Task: estimate the PET-OMAD-S (machine-learned potential) result for MgSrTe4 (P21/c, #14).
Answer: formation energy per atom -0.8 eV atom⁻¹

Task: estimate the revTPSS result for 1T-LiSe2Ti.
Answer: DOS near EF (about ±0.2 eV) 0.575 states/eV per atom and mean Fermi velocity ⟨vF⟩ 3.421 10⁵ m/s

Task: estimate the PET-OMat-S (machine-learned potential) result for Al3CuIrNi (Cmcm, #63).
Answer: cell volume per atom 13 A^3/atom

Task: estimate the DFT-PBE result for Pb4Sn2S4TeSe (Amm2).
Answer: cell volume per atom 30 A^3/atom

Task: estimate the DFT-PBE result for a sheet of In4Se3S (+2% biaxial strain in its plane) (remark: doubtful).
Answer: E_vac − E_CBM 4.8 eV

Q: What does DFT-PBEsol give for Co3Pd (Pmmm, #47)?
A: The unit cell dimension a is 2.571 Å, the cell parameter along the b axis is 3.480 Å, the unit-cell edge length c is 5.178 Å, the mass density is 10.15 g/cm³ and the avg. NN distance rNN is 2.416 Å.

Task: estimate the DFT-PBE result for Ru2PtAg (P3m1) (-1.5% biaxial strain in the (0001) plane).
Answer: DOS near EF (about ±0.4 eV) 0.688 states/eV per atom

Task: estimate the rev-vdW-DF2 result for Se2Te2WZr (P3m1, #156).
Answer: formation energy per atom -0.6 eV atom⁻¹

Task: estimate the MACE-MPA-0 (machine-learned potential) result for ScPb2SbO6 (P4/mmm) (-1% uniaxial strain along [110]).
Answer: strain energy Es 0.952 meV per atom and applied uniaxial stress (σ > 0 for tension) -2.232 GPa

Q: What does DFT-PBE give for Al5Ga2InN8 (P-42m, #111) (remark: doubtful)?
A: The reciprocal of the direction-averaged inverse hole effective mass is 0.556 m_e.

Task: estimate the GLLB-SC result for ZrSnGeSi3N8 (R3m) (+2.4% uniaxial strain along [0001], other dimensions held).
Answer: electron effective mass 0.20 m_e

Task: estimate the SevenNet-l3i5 (machine-learned potential) result for CoTe (P63/mmc, #194).
Answer: cell volume per atom 18 A^3/atom